PET-MAD-S 1.6 (machine-learned potential) run on GeSi (Cm) finished: mean atomic volume = 21.4 Å^3/atom